1. SiO₂(101) (α-cristobalite, 4.9 Si–CH₃ nm⁻²), surface C atom (bonded to 3 H and Si; 0.5 Å below the surface's top heavy atom; one of 4 alike): r²SCAN+rVV10 C-H bond distance 1.09 Å, C-Si bond distance 1.84 Å